{"formula": "hydroxylated (010) surface of β-Ga₂O₃ with OH densities of 5.8 nm⁻² (terminal) and 5.8 nm⁻² (bridging)", "case": "surface Ga atom (bonded to 4 O, and to 2 O of the adsorbate; 1.9 Å below the adsorbate-free surface's top heavy atom) beside the adsorbed product of the step OH* + CF3COOH → O2CCF3* + H2O, θ = 0.73 nm⁻²", "xc": "r2SCAN+rVV10", "remark": "the product may have lower forms", "minimum Ga–O bond length [Å]": 1.90, "longest Ga–O bond [Å]": 1.97, "closest Ga–O contact distance to the adsorbate [Å]": 2.07, "maximum Ga–O bond distance to the adsorbate [Å]": 2.17}
{"formula": "Pt atom inserted into amorphous Pd₈₀Si₂₀", "case": "initially placed in the largest voids and relaxed, averaged over sites", "xc": "RPBE on r2SCAN geometries", "remark": "not checked against measurements; a learned potential made the glass", "formation energy in the Pt-rich limit (bulk Pt reference) [eV]": 0.42}
{"formula": "zircon (ZrSiO₄)", "case": "Gaᵢ diffusion, path: the lowest for long-range travel along one line, charge +3", "xc": "HSE06", "remark": "not checked against measurements", "E_mig [eV]": 0.28, "volume of migration, defined as +∂E_m/∂p [Å³]": 1.8, "rate of change of the diffusion barrier with equibiaxial tensile strain in the (001) plane [meV/%]": -57, "change in migration barrier per unit tensile strain, uniaxial stress along [100] [meV/%]": -27}
{"formula": "gaseous MoO2Cl(OH)", "case": "name: chloro(hydroxo)dioxomolybdenum", "xc": "G0W0@ωB97X-D3(BJ)//ωB97X-D3(BJ)", "remark": "not checked against measurements", "ionisation energy of occupied level 7, counted from the highest, degenerate levels grouped [eV]": 14.2, "ionisation energy of occupied level 8, counted from the highest, degenerate levels grouped [eV]": 14.9, "ionisation energy of occupied level 9, counted from the highest, degenerate levels grouped [eV]": 15.3, "ionisation energy of occupied level 10, counted from the highest, degenerate levels grouped [eV]": 18.5, "ionisation energy of occupied level 11, counted from the highest, degenerate levels grouped [eV]": 25.0, "ionisation energy of occupied level 12, counted from the highest, degenerate levels grouped [eV]": 28.8}
{"formula": "Al substituting for Ti at the Σ3 (112)[1-10] symmetric tilt grain boundary in rock-salt TiN", "case": "one solute atom per 0.88 nm²", "xc": "PBEsol", "remark": "not checked against measurements", "effect of solute on work of separation, per solute atom, Rice-Wang (positive = cohesion-enhancing, negative = embrittling), ground-state solute site on either fracture surface [eV]": -0.13}
{"formula": "an α-In2Se3-type monolayer of AlInSe2Te (Se-Al-Te-In-Se from the bottom)", "case": "relaxed from a polar start, fourfold metal below and sixfold above", "xc": "LDA", "remark": "not checked against measurements; rough, as the gap is nearly or fully closed; the polar form is unstable; another form is lower than the polar one", "height difference h between the uppermost and lowermost atomic planes [Å]": 6.77, "Δz of the middle anion above the metals' average [Å]": 0.307, "out-of-plane polarization P_2D (positive upward) [pC/m]": -10.73, "step in the planar-averaged electrostatic potential, upper vacuum minus lower [V]": -1.212}
{"formula": "amorphous Ta2O5 with 4.7 OH per nm²", "case": "surface O atom (bonded to Ta, and to Ta of the adsorbate; 2.1 Å below the adsorbate-free surface's top heavy atom) beside the adsorbed product of the step O-H* + O-Ta(NtBu)(NEt2)2* → (O)2Ta(NtBu)(NEt2)* + HNEt2 (earlier: Ta(NtBu)(NEt2)3 binds at O-H and loses NEt2 as HNEt2), coverage 0.79 per nm²", "xc": "HSE06 ΔSCF on r2SCAN+rVV10 geometries", "remark": "its lab check passed, but had no case like this; one small patch, and a learned potential made the glass; the surface is metastable, as it has a lower form; the product may have lower forms", "O 1s core ionization energy (relative to the vacuum level of the surface with no adsorbate, calibrated using one experimental peak) [eV]": 534.44, "ΔE_B(O 1s) relative to the substrate line [eV]": -0.87}
{"formula": "OH-terminated α-cristobalite SiO₂(101) with 4.9 OH nm⁻² as single silanols", "case": "reaction Sn-O-H* + AlMe3 → Sn-O-AlMe2* + CH4 (next cycle's ligand exchange; following O-H* + SnCl4 → O-SnCl3* + HCl and then O-SnCl3* + H2O → O-SnCl2(OH)* + HCl and then O-SnCl2(OH)* + H2O → O-SnCl(OH)2* + HCl and then O-SnCl(OH)2* + H2O → O-Sn(OH)3* + HCl; the grafted Sn is bonded to one O and one OH of the surface), cell area 1.63 nm²", "xc": "r2SCAN+rVV10", "remark": "the starting surface has a lower form", "top of the slab's occupied states referenced to vacuum after the step once any gaseous product has left [eV]": -6.04, "slab LUMO energy relative to vacuum after the reaction step (any gaseous product removed) [eV]": -3.00, "Δμ_z per cell (z outward, surface after the step minus surface before, any gaseous product removed) [e Å]": -0.10}
{"formula": "hydrolytic cleavage of the indium–arsenic bond of the InAs model compound InCl₂(H₂O)-AsH₂ by H2O in an aqueous medium", "case": "extra explicit H2O: 3, medium: pure water, reaction: hydrolysis", "xc": "ωB97M-V/C-PCM//B3LYP-D4", "remark": "this method missed its lab check; includes the metal's uptake of water; the metal may hold too few waters", "Gibbs energy ΔG of the post-reactive complex relative to the reactants at infinite separation (25 °C) [kJ/mol]": 35.8}
{"formula": "GaAs", "case": "W at an interstitial site (Wᵢ), charge +1, spin 1/2, about C3v symmetry, nucleus: Ga with 4 As at 2.44 to 2.48 Å, 4.68 Å from the atom with the most spin, mean of 6 alike", "xc": "DD-PBE0 on HSE06 geometries", "Voronoi spin population of the atom [electrons]": 0.001}
{"formula": "amorphous In-Zn oxide (In:Zn = 1:2)", "case": "O atom (bonded to 1 In and 3 Zn; 3.30 Å from the defect) at interstitial H (charge -1; as H on metal; nearest metals Zn at 1.6 Å, In at 1.9 Å, Zn at 2.1 Å, Zn at 2.6 Å and Zn at 3.2 Å)", "xc": "HSE06 on r2SCAN geometries", "remark": "such values missed their lab check; a learned potential made the glass; usually not the lowest form at this charge", "NQCC C_Q for ¹⁷O [MHz]": -2.63}
{"formula": "H/Si(100)-(2×1) at 1 ML coverage (one H on each dimerized Si)", "case": "band of the rock of CH3 bonded to C (the 2nd highest in wavenumber of 5 such; 4 modes per cell) at the reacting site after the step Si-H* + Mo(NtBu)2(NMe2)2 → Si-Mo(NtBu)2(NMe2)* + HNMe2, 1.2 nm² surface cell", "xc": "rev-vdW-DF2", "remark": "the product may have lower forms", "mean harmonic wavenumber weighted by IR intensity [cm-1]": 1007}
{"formula": "freestanding (100)-oriented Hf₀.₅Zr₀.₅O₂ thin film 6 cation layers thick, cut from the ferroelectric orthorhombic Pca2_1 phase", "case": "polar axis c, Hf and Zr in alternate planes, 1×2 cell, bare, doped with 1 Ta for Hf and 1 N for O per 51 Å² cell, dopants in the middle layers", "xc": "PBEsol on r2SCAN+rVV10 geometries", "remark": "not checked against measurements; the doped film is only metastable; its sign can depend on which middle layer the dopants took", "change with doping in E_vac(high) − E_vac(low), with high and low denoting the faces as ranked before doping [eV]": -0.10}
{"formula": "α-aluminum(III) oxide", "case": "Bi on the Al site, charge +1, spin 1/2, about C3 symmetry, nucleus: O with 3 Al at 1.84 to 1.98 Å and 1 Bi at 2.08 Å, 2.08 Å from the atom with the most spin, mean of 3 alike", "xc": "r2SCAN on HSE06 geometries", "Voronoi spin population of the atom [electrons]": 0.171}
{"formula": "O in-diffusion at γ-TiAl(110) with Al termination", "case": "indices of the four-atom cell, the most weakly bound atom of an adsorbed layer of 4.4 O atoms/nm² (3 per cell), with the others left on the surface, from its most stable site up to 2.15 Å deep to that 2.15 to 5 Å deep", "xc": "BEEF-vdW on rescaled rev-vdW-DF2 geometries", "remark": "not checked against measurements; the shallow and deep sites lie at nearly one depth; not the effective barrier, as the route passes a lower minimum that would trap the atom", "E_TS − E_IS without zero-point energy [eV]": 0.92}
{"formula": "solid Al3(C6H18PSi2)3H6 (C6H18PSi2 has SMILES C[Si](C)(C)[P-][Si](C)(C)C)", "case": "molecular crystal, space group P63", "xc": "rev-vdW-DF2", "crystal density [g cm⁻³]": 1.053, "lattice constant a [Å]": 11.736, "lattice constant c [Å]": 16.373, "lowest zone-centre optical phonon wavenumber [cm-1]": 10}
{"formula": "amorphous In-Ga-Zn oxide (In:Ga:Zn = 10:1:1)", "case": "O atom (bonded to 2 In and 1 Ga; 2.64 Å from the defect) at interstitial H (charge -1; as H on metal; nearest metals Ga at 1.6 Å, In at 2.9 Å, In at 3.1 Å, Zn at 3.2 Å and In at 3.3 Å)", "xc": "r2SCAN", "remark": "not checked against measurements; a learned potential made the glass; the structure isn't a minimum in HSE06; usually not the lowest form at this charge; without the cell's charged background, about 0.2 eV higher per unit of positive charge; with the core hole its sign may differ", "O 1s BE shift (initial state only) vs. mean O BE of the defect-free film [eV]": -0.24, "defect-induced initial-state shift in the O 1s binding energy of the same atom [eV]": -0.22}
{"formula": "amorphous In-Ga-Zn oxide (In:Ga:Zn = 2:3:1)", "case": "O atom (neighbours Zn at 1.96 Å (which has 4 O), In at 2.02 Å (4 O), In at 2.08 Å (5 O)), defect-free, quenched sample 7, 1 eV broadening, energy scale calibrated to ZnO's measured peak", "xc": "r2SCAN with a full core hole", "remark": "such values missed their lab check; a learned potential made the glass", "X-ray absorption peak energy E_p (O K edge, 5th of 5 peaks) [eV]": 547.0}
{"formula": "solid Fe(C17H23)2 (C17H23 has SMILES Cc1ccc(C)[c-]2c(C(C)C)cc(C(C)C)c12)", "case": "4 formula units per primitive cell of the P-1 molecular crystal", "xc": "rev-vdW-DF2", "remark": "this method missed its lab check on differences between like compounds; this functional's sublimation energies depend on the pseudopotentials", "static sublimation energy without vibrational contributions [kJ/mol]": 152.3, "sublimation enthalpy at 298 K, estimated as the static lattice energy magnitude minus 2RT [kJ/mol]": 147.4, "negative of the intermolecular lattice energy [kJ/mol]": 157.7, "single-molecule energy change on optimisation in vacuo from the solid-state geometry [kJ/mol]": -5.4}
{"formula": "HfO₂", "sg": "Pca2₁", "case": "N substituting for O neighboring Sc substituting for Hf (NO–ScHf), charge +3, at a 3-fold site of O, C1 symmetry, local vibrational mode: the 2nd highest of 2, an asymmetric O-N-O stretch", "xc": "r2SCAN", "remark": "its lab check passed, but had no case like this", "harmonic ¹⁴N → ¹⁵N isotope shift for the defect N atom [cm-1]": -17.5}
{"formula": "hydroxylated monoclinic ZrO2(-111), with 4.5 bridging OH per nm²", "case": "C atom (bonded to 3 H and C; one of 2 alike) of intact adsorbed ZnEt2, coverage 0.75 per nm²", "xc": "r2SCAN ΔSCF on r2SCAN+rVV10 geometries", "remark": "not checked against measurements; a bond of the surface opens", "ΔE_B(C 1s) versus C bonded to 3 H and C in ZnEt2 vapour [eV]": -1.41, "initial-state part of the C 1s shift (relative to C bonded to 3 H and C in gaseous ZnEt2) [eV]": -0.27, "screening part of the C 1s XPS binding-energy shift relative to C bonded to 3 H and one C in gas-phase DEZ [eV]": -1.14}
{"formula": "Ir", "sg": "Fm-3m", "case": "(111) cleavage through a layer of substitutional Cu on Ir sites, Γ_Cu = 3.91 nm⁻² (1 per 4 primitive 2D cells), cell charge q = 0, cut between atomic planes spaced by 2.22 Å, post-cleavage state with Cu on the geometry-optimized surface", "xc": "r2SCAN", "work function (of the face with Cu) [eV]": 5.38}
{"formula": "AlN(10-10) with one NH₂ adsorbed at each top-layer Al site and one H at each top-layer N site", "case": "C atom (bonded to 3 H and Al; C-Al 1.97 Å) of intact adsorbed AlMe2Cl, θ = 1.08 nm⁻²", "xc": "r2SCAN ΔSCF on r2SCAN+rVV10 geometries", "remark": "not checked against measurements", "C 1s binding energy shift relative to C bonded to 3 H and Al in gas-phase AlMe2Cl [eV]": -2.31, "initial-state part of the C 1s binding-energy shift relative to C bonded to 3 H and Al in gas-phase AlMe2Cl [eV]": -1.10, "ΔE_FS for C 1s relative to C bonded to 3 H and Al in gaseous AlMe2Cl [eV]": -1.21}
{"formula": "cubic TiSrO₃", "sg": "Pm-3m", "case": "Cd substituting for Ti (CdTi)", "xc": "r2SCAN with HSE06 band edges", "remark": "a further charge may be stable", "maximum stable charge state [e]": 0.00, "lowest thermodynamically stable charge state [e]": -2}
{"formula": "elementary step Ru(PF₃)₄* → Ru(PF₃)₃* + PF₃* on RuAl(110) with mixed Al/Ru termination", "xc": "RPBE//rev-vdW-DF2", "activation energy from the adsorbed reactant [eV]": 0.32}
{"formula": "silyl-transfer reaction SiH₂I₂ + SiHCl₃ → SiH₂ISiCl₃ + HI in the gas phase", "xc": "transition-state theory with Eckart tunneling on CCSD(T)//ωB97X-D3(BJ)", "remark": "not checked against measurements; its basis overbinds saddles with such heavy atoms, so the barrier is probably too low", "base-10 logarithm of the limiting high-pressure rate constant k_∞ in cm³ molecule⁻¹ s⁻¹ at 100 °C": -48.3, "base-10 logarithm of the limiting high-pressure rate constant k_∞ in cm³ molecule⁻¹ s⁻¹ at 200 °C": -41.2, "base-10 logarithm of the limiting high-pressure rate constant k_∞ in cm³ molecule⁻¹ s⁻¹ at 300 °C": -36.6, "base-10 logarithm of the limiting high-pressure rate constant k_∞ in cm³ molecule⁻¹ s⁻¹ at 400 °C": -33.3}
{"formula": "HCOOH* → COOH* + H* on Rh(111) with 2.5 nm⁻² of preadsorbed N,N'-dimethylacetamidinate", "case": "1.57 nm² cell, Me-amd: N,N'-dimethylacetamidinate", "xc": "harmonic transition-state theory on RPBE//rev-vdW-DF2", "remark": "the barrier may be too high, as the path starts above the reactants' lowest state; any barrier to entering the layer is left out", "decadic logarithm of the reactive sticking coefficient at 300 °C in the absence of blocking by the layer": -10.2}
{"formula": "gas-phase ligand exchange Rh(acac)(cod) + AlCl3 → Rh(cod)Cl + Al(acac)Cl2", "case": "acac: acetylacetonate, cod: 1,5-cyclooctadiene", "xc": "transition-state theory with Eckart tunneling on ωB97M-V//ωB97X-D3(BJ)", "remark": "not checked against measurements; a lower saddle may exist; a far lower saddle may exist; overstated, as the saddle lies below the reactants", "log10(k_∞/k_coll) at 100 °C": -0.4, "log10(k_∞/k_coll) at 200 °C": -1.4, "log10(k_∞/k_coll) at 300 °C": -2.3, "log10(k_∞/k_coll) at 400 °C": -2.8}
{"formula": "aqueous cleavage of the Hf-O bond of Hf(OH)3-OZr(OH)3 (a cluster model of doped or mixed HfO2) by acid hydrolysis with H3O⁺", "case": "with 3 extra water molecules treated explicitly, 1 mol L⁻¹ etchant, via hydrolysis", "xc": "r2SCAN-D4/SMD//B3LYP-D4", "remark": "this method missed its lab check; a lower path may exist; the metal has fewer neighbors than in many solids, so may react far more easily than its film; the metal may hold too few waters; ωB97M-V's barriers on metals are below measured ones; forms with a further bridge, which can be much lower, were left out", "Gibbs free energy barrier at 25 °C (largest rise from the reactants or any preceding minimum) [kJ/mol]": 58.2, "log10(k_Eyring/s⁻¹) per bond at 25 °C with 1 mol/L etchant": 2.6}
{"formula": "gas-phase reaction between SiCl(CH₃)₃ and CF₃ yielding SiCl(CH₂)(CH₃)₂ and CHF₃ by abstraction", "xc": "CCSD(T)//ωB97X-D3(BJ)", "ΔH of reaction at 298 K [kJ/mol]": -22.3}
{"formula": "aqueous cleavage of the Ti-N bond of Ti(NH2)3-NHTi(NH2)3 (a cluster model of a nitrogen-rich nitride of Ti) by HO2⁻ (keeping its O-O bond)", "case": "3 extra explicit H2O, [etchant] = 1 M, incoming ligand coordinates to the metal first", "xc": "PBE0-D3(BJ)/SMD//B3LYP-D4", "remark": "this method missed its lab check; the change with temperature is unreliable; the metal has fewer neighbors than in many solids, so may react far more easily than its film; the metal may hold too few waters; ωB97M-V's barriers on metals are below measured ones; forms with a further bridge, which can be much lower, were left out", "log10(k_Eyring/s⁻¹) per bond at 80 °C with 1 mol/L etchant": 7.4}
{"formula": "amorphous In-Ga-Zn-O (In:Ga:Zn = 4:1:1)", "case": "In atom (bonded to 5 O; 3.58 Å from the defect) at interstitial H (charge -1; as a hydroxyl; nearest metals Ga at 2.5 Å, Ga at 2.5 Å, In at 2.6 Å, In at 2.7 Å and In at 2.8 Å)", "xc": "LAK on r2SCAN geometries", "remark": "such values missed their lab check, which had only other elements; a learned potential made the glass; the structure isn't a minimum in HSE06; metals trap two of the electrons, and in HSE06 such forms are almost never as stable as charge +1; the sign means little, as η is near 1", "nuclear quadrupole interaction constant C_Q(¹¹⁵In) [MHz]": -272}